First-principles data

Crystal & Symmetry & Case & Functional & Remark & Result \\
\hline
bromellite (beryllia) & - & $\mathrm{Fe_{Be}}$ defect & DD-RSH-CAM & - & d$_{NN}$(Fe–O) at q = +3 1.84 Å; Δr(Fe) from the lattice site, q = +3 0.03 Å; d$_{NN}$(Fe–O) at q = +1 1.83 Å; Δr(Fe) from the lattice site, q = +1 0.05 Å; d$_{NN}$(Fe–O) at q = 0 1.90 Å; Δr(Fe) from the lattice site, q = 0 0.05 Å \\
Aurivillius-phase SBT & Cmc2$_1$, no. 36 & $\mathrm{Fe_{Bi}}$ defect & HSE06 & this charge state isn't settled & d$_{NN}$(Fe–O) at q = +5 1.72 Å; Δr(Fe) from the lattice site, q = +5 0.84 Å; d$_{NN}$(Fe–O) at q = +4 1.78 Å; Δr(Fe) from the lattice site, q = +4 0.71 Å; d$_{NN}$(Fe–O) at q = 0 1.86 Å; Δr(Fe) from the lattice site, q = 0 0.50 Å \\
rhombohedral perovskite lanthanum aluminum oxide & - & $\mathrm{Fe_{i}}$ defect & HSE06 & - & d$_{NN}$(Fe–O) at q = +3 1.79 Å; d$_{NN}$(Fe–O) at q = +2 1.85 Å; d$_{NN}$(Fe–O) at q = +1 1.91 Å; d$_{NN}$(Fe–O) at q = 0 1.98 Å \\
HfZrO4 & P-1 & Fe on Zr's site, an ordered alloy & DD-RSH-CAM & this charge state isn't settled & d$_{NN}$(Fe–O) at q = -1 1.96 Å; Δr(Fe) from the lattice site, q = -1 0.12 Å; d$_{NN}$(Fe–O) at q = -2 2.09 Å; Δr(Fe) from the lattice site, q = -2 0.07 Å; d$_{NN}$(Fe–O) at q = -3 2.05 Å; Δr(Fe) from the lattice site, q = -3 0.08 Å \\
ferroelectric LN & - & $\mathrm{Fe_{Li}}$ defect & r2SCAN & - & d$_{NN}$(Fe–O) at q = +7 1.79 Å; Δr(Fe) from the lattice site, q = +7 0.27 Å; d$_{NN}$(Fe–O) at q = +4 1.82 Å; Δr(Fe) from the lattice site, q = +4 0.18 Å; d$_{NN}$(Fe–O) at q = +2 1.95 Å; Δr(Fe) from the lattice site, q = +2 0.04 Å \\